Calculated properties

| Crystal | Symmetry | System | Theory | Remark | CBM effective mass [m_e] |
|---|---|---|---|---|---|
| Sr₂Ca₂As₂O | Cmm2 | -2% (100) biaxial strain | rev-vdW-DF2 | - | 0.26 |
| PbSrZr₂O₆ | Amm2 | lattice fixed to that of BaSrZr₂O₆ | PBEsol | doubtful | 0.90 |
| Pb₃Ti₂SnO₉ | Cm | sheared by +1.5% between the [001] and [010] axes | PBEsol | - | 1.40 |
| WSeTe | P-6m2 | +1.5% biaxial strain in the (0001) plane, other dimensions held | PBE+D3(BJ) | - | 0.44 |
| GeSi11 | Cm | +2.4% biaxial strain in the (001) plane | PBE | doubtful: the gap is so narrow that the bands may be inverted | 0.28 |
| SbTaF₈ | C2/m | - | PBE | doubtful | 3.40 |
| Mg3GaAlO6 | R3m | +0.5% uniaxial strain along [0001] | PBE | - | 0.33 |
| Rb₂SBr₃I₃ | R3m | - | PBEsol | doubtful | 0.25 |